With PBEsol, we obtain for SrPb2As2 (space group P-3m1) a formation energy of -0.4 eV per atom.

With PET-OMat-S (machine-learned potential), we obtain for TiRuNi2Ge2 (space group P4mm) a formation energy of -0.3 eV per atom.

Calculations on Sc2Ti6N (space group Fm-3m) (uniaxially strained by -3% along [001]) with r²SCAN yield a volume of 17 Å³ per atom.

Calculations on SrCaSe4 (space group C2/m) with PBEsol+D3(BJ) (remark: doubtful: it includes the strain energy of another functional's geometry) yield a formation energy of -1.3 eV per atom.